formula & symmetry & case & method & result \\
\hline
silver indium telluride & I-42d & Ti dopant on an Ag site, 1 out of 8 & r2SCAN meta-GGA & lattice constant a 6.529 Å; cell parameter along the c axis 12.94 Å; mean dopant–neighbour distance over the 4 closest atoms 2.777 Å; change in cell volume per atom 1.103 % \\
K6InTe4Cl & P63mc & I substituting for Te (4-fold site), 1 in 8 & r2SCAN meta-GGA & lattice constant a 11.46 Å; cell parameter along the c axis 8.217 Å; mean distance between the dopant and the closest atom 3.474 Å; change in cell volume per atom 3.035 % \\